First-principles data

Crystal, Space group, System, Method, Surface energy per unit area [J/m^2]
ZrTiZn4, F-43m, (210) facet, r2SCAN meta-GGA, 1.8